DFT results

sodium tin arsenide (Na$_{2}$SnAs$_{2}$) (Ibam) by r2SCAN meta-GGA -> calculated E$_{gap}$ 1.01 eV